Calculated properties

4H-SiC, carbon–vacancy defect pair (C_Si–V_Si), 4H polytype, charge -3, spin 1/2, on the hexagonal site of Si and the quasi-cubic site of Si, about Cs symmetry, nucleus: C with 1 C at 1.69 Å and 3 Si at 1.92 to 1.95 Å, 2.74 Å from the atom with the most spin
functional: PBEsol on HSE06 geometries
carbon-13 contact hyperfine coupling: 13.7 MHz
anisotropic ¹³C HFC A_aniso (A∥ = A_iso + 2A_aniso): 4.56 MHz
N↑ − N↓ in the atom's Voronoi cell: 0.042 electrons